{"formula": "reaction H3PO4 + SiH(OSiH3)3 → P(O)(OH)2(OSiH(OSiH3)2) + SiH3(OH) in aqueous solution", "case": "1 M undissociated species in pure water, implicit solvent only", "xc": "LC-ωPBE-D3(BJ)/SMD//B3LYP-D4", "remark": "checked against only a few measurements", "Gibbs free energy of reaction at 25 °C [kJ/mol]": 11.6}
{"formula": "aqueous-phase reaction between SiF4 and NH3 forming HF and SiF3(NH2)", "case": "1 M undissociated species in pure water, implicit solvent only", "xc": "ωB97M-V/C-PCM//B3LYP-D4", "remark": "checked against only a few measurements", "Gibbs free energy of reaction at 25 °C [kJ/mol]": 46.8}
{"formula": "the aqueous reaction CH3COOH + Si(OH)(NH2)2(NHSiH3) → Si(OH)(NH2)2(OC(O)(CH3)) + SiH3(NH2)", "case": "undissociated molecules at 1 mol/L in pure water, no explicit solvent", "xc": "ωB97M-V/SMD//B3LYP-D4", "remark": "checked against only a few measurements", "Gibbs free energy of reaction at 25 °C [kJ/mol]": -25.0, "electronic energy change of the reaction [kJ/mol]": -23.3}
{"formula": "aqueous-phase reaction between Br2 and GaCl2(AsH2)(H2O) forming AsH2Br and GaBrCl2(H2O)", "case": "1 M undissociated species in pure water, implicit solvent only", "xc": "PBE0-D3(BJ)/SMD//B3LYP-D4", "remark": "checked against only a few measurements", "Gibbs free energy of reaction at 25 °C [kJ/mol]": -199.2}
{"formula": "aqueous reaction HF + H16OSi10 (SMILES O[SiH]1[SiH]2[SiH2][SiH]3[SiH2][SiH]([SiH2]2)[SiH2][SiH]1[SiH2]3) → H15FOSi10 (SMILES O[Si]1(F)[SiH]2[SiH2][SiH]3[SiH2][SiH]([SiH2]2)[SiH2][SiH]1[SiH2]3) + H2", "case": "1 M undissociated species in pure water, implicit solvent only", "xc": "DLPNO-CCSD(T)/CBS//B3LYP-D4 plus ωB97M-V/SMD solvation", "remark": "checked against only a few measurements; the continuum hydrates HF too weakly", "Gibbs free energy of reaction at 25 °C [kJ/mol]": -103.1}
{"formula": "the aqueous reaction CH3C(O)OOH + Si(GeH3)2(SiH3)(SiH2OH) → CH3COOH + Si(GeH3)2(SiH3)(OSiH2OH)", "case": "undissociated molecules at 1 mol/L in pure water, no explicit solvent", "xc": "ωB97M-V/SMD//B3LYP-D4", "remark": "checked against only a few measurements", "Gibbs free energy of reaction at 25 °C [kJ/mol]": -505.2, "electronic energy change of the reaction [kJ/mol]": -512.4}
{"formula": "aqueous-phase reaction between H2O2 and SiH(OH)3 forming H2O and Si(OH)4", "case": "1 M undissociated species in pure water, implicit solvent only", "xc": "DLPNO-CCSD(T)/CBS//B3LYP-D4 plus ωB97M-V/SMD solvation", "remark": "checked against only a few measurements", "Gibbs free energy of reaction at 25 °C [kJ/mol]": -458.0}
{"formula": "aqueous-phase reaction between H2O and AlCl2(AsH2)(H2O) forming AsH3 and AlCl2(OH)(H2O)", "case": "1 M undissociated species in pure water, implicit solvent only", "xc": "ωB97M-V/SMD//B3LYP-D4", "remark": "checked against only a few measurements", "Gibbs free energy of reaction at 25 °C [kJ/mol]": -81.6, "electronic energy change of the reaction [kJ/mol]": -62.5}
{"formula": "aqueous-phase reaction between SiH2F(GeH3) and H2O forming SiH2F(OH) and GeH4", "case": "1 M undissociated species in pure water, implicit solvent only", "xc": "PBE0-D3(BJ)/SMD//B3LYP-D4", "remark": "checked against only a few measurements", "Gibbs free energy of reaction at 25 °C [kJ/mol]": -88.5}
{"formula": "H2O(aq) + Y(OH)2(OYCl2(H2O))(H2O)(aq) → YCl2(OH)(H2O)(aq) + Y(OH)3(H2O)(aq)", "case": "1 M undissociated species in pure water, implicit solvent only", "xc": "DLPNO-CCSD(T)/CBS//B3LYP-D4 plus ωB97M-V/SMD solvation", "remark": "checked against only a few measurements", "Gibbs free energy of reaction at 25 °C [kJ/mol]": 40.5}
{"formula": "aqueous-phase reaction between SiH2F(GeH3) and H2O forming SiHF(OH)(GeH3) and H2", "case": "1 M undissociated species in pure water, implicit solvent only", "xc": "PBE0-D3(BJ)/SMD//B3LYP-D4", "remark": "checked against only a few measurements", "Gibbs free energy of reaction at 25 °C [kJ/mol]": -74.9}
{"formula": "aqueous-phase reaction between HCl and InCl2(SbH2)(H2O) forming InCl3(H2O) and SbH3", "case": "1 M undissociated species in pure water, implicit solvent only", "xc": "ωB97M-V/SMD//B3LYP-D4", "remark": "checked against only a few measurements", "Gibbs free energy of reaction at 25 °C [kJ/mol]": -15.7, "electronic energy change of the reaction [kJ/mol]": -10.2}
{"formula": "aqueous-phase reaction between HCl and Si2H6 forming SiH3Cl and SiH4", "case": "1 M undissociated species in pure water, implicit solvent only", "xc": "r2SCAN-D4/SMD//B3LYP-D4", "remark": "checked against only a few measurements", "Gibbs free energy of reaction at 25 °C [kJ/mol]": -81.3}
{"formula": "the aqueous reaction H2O + SiH(OH)(SiH3)(OSiH3) → Si(OH)2(SiH3)(OSiH3) + H2", "case": "undissociated molecules at 1 mol/L in pure water, no explicit solvent", "xc": "r2SCAN-D4/SMD//B3LYP-D4", "remark": "checked against only a few measurements", "Gibbs free energy of reaction at 25 °C [kJ/mol]": -97.3}
{"formula": "the aqueous reaction H2O + SiH(OH)2(NHSiH3) → SiH3(NH2) + SiH(OH)3", "case": "undissociated molecules at 1 mol/L in pure water, no explicit solvent", "xc": "r2SCAN-D4/SMD//B3LYP-D4", "remark": "checked against only a few measurements", "Gibbs free energy of reaction at 25 °C [kJ/mol]": -39.5}
{"formula": "aqueous reaction H7F2N3Si3 (SMILES F[Si]1(F)N[SiH2]N[SiH2]N1) + H2O → SiF2(OH)(NHSiH2NHSiH2NH2)", "case": "1 M undissociated species in pure water, implicit solvent only", "xc": "r2SCAN-D4/SMD//B3LYP-D4", "remark": "checked against only a few measurements", "Gibbs free energy of reaction at 25 °C [kJ/mol]": -37.4}